{"formula": "interstitial O near the interface of amorphous SiO2 on amorphous InGaZnO4 (model 2)", "case": "6.3 Å into the amorphous InGaZnO4 from interface 2, bonded to 1 Ga + 1 In + 1 Zn at charge +2, bonded to 1 Ga + 1 In + 1 Zn at charge -2", "xc": "TASK", "remark": "one site in one model; the defect moves or rebonds away from this site; not converged with the cell's size; its depth differs with its charge; the same calculation in HSE06 missed its lab check", "disproportionation energy U_eff for 2 D^q → D^(q+1) + D^(q−1), q = -1 [eV]": -0.22}
{"formula": "In-Ga-Zn oxide (amorphous, 1:2:1 metal atomic ratio)", "case": "Ga atom (neighbours O at 1.84, 1.92 and 1.93 Å; nearest metal Ga at 2.85 Å; 3.09 Å from the defect) with the most spin in its sphere at an O vacancy holding one H (charge 0; as H on metal; the missing O was bonded to 1 In and 2 Ga; nearest metals Ga at 1.8 Å, Ga at 2.3 Å, Ga at 3.1 Å, In at 3.4 Å and Ga at 3.5 Å)", "xc": "LAK on r2SCAN geometries", "remark": "not checked against measurements; a learned potential made the glass; the isotropic part lacks core polarization; this form is never the stable one in HSE06", "⁶⁹Ga isotropic hyperfine coupling constant [MHz]": 4148, "smallest-magnitude principal value of the ⁶⁹Ga hyperfine tensor [MHz]": 4064, "principal value of A(⁶⁹Ga) with the second-largest magnitude [MHz]": 4066, "largest-magnitude principal component of the gallium-69 hyperfine interaction [MHz]": 4315}